## Ca5Si3 (space group No. 140)
r2SCAN meta-GGA results
volume-normalised absorption cross-section of a small spherical particle in water over 400–700 nm: 13 μm²/μm³
volume-normalised absorption cross-section of a small spherical particle in water over 700–1350 nm: 2.9 μm²/μm³

## Ba2Pt2Sn (space group Immm), 119Sn Mössbauer spectrum
r2SCAN meta-GGA results
isomer shift at Sn nuclei (CaSnO3 or SnO2 standard): 1.80 mm/s
QS(Sn): 0.57 mm/s
principal EFG component V_zz at the Sn site: -6.82 ×10²¹ V/m²
η_Q(Sn): 0.04

## BaMg9Pt2 (space group No. 141)
r2SCAN meta-GGA results
ρλ product along the least favorable axis: 22.6 ×10⁻¹⁶ Ω m²

## ZrRh5As (space group P4/mmm)
r2SCAN meta-GGA results
d_NN(Rh–As): 2.46 Å
smallest rhodium–rhodium separation d_min: 2.79 Å
d_NN(Zr–Rh): 2.79 Å